Calculated properties

Lu2Ni12P7 (P-6)
functional: r2SCAN
ε′(633 nm): -0.13
imaginary permittivity ε″ at 633 nm: 14

CuAuZn (I4mm, no. 107)
functional: r2SCAN
absorptive part of the interband relative permittivity at 0.5 eV: 14
absorptive part of the interband relative permittivity at 0.75 eV: 14
absorptive part of the interband relative permittivity at 1 eV: 17
absorptive part of the interband relative permittivity at 1.25 eV: 14
absorptive part of the interband relative permittivity at 1.5 eV: 7.5
absorptive part of the interband relative permittivity at 2 eV: 4.4

VCrMnAl (F-43m, no. 216)
functional: r2SCAN
number of electrons in occupied 3p states per Al atom: 2.6
occupied Al 3p band centre relative to EF: -3.33 eV

HgSb2I6 (P-31m, no. 162)
functional: r²SCAN+rVV10
principal EFG component Vzz at the Sb site: 0.66 ×10²¹ V/m²
quadrupole asymmetry parameter for antimony: 0.04
abs(CQ) for Sb: 8.64 MHz
highest-frequency Sb NQR line: 2.59 MHz
principal EFG component Vzz at the I site: -45.0 ×10²¹ V/m²
quadrupole asymmetry parameter for iodine: 0.14